Computed values

hexagonal LaTa5N4 (#194); r²SCAN; magnetic moment per atom: 0.00 μB/atom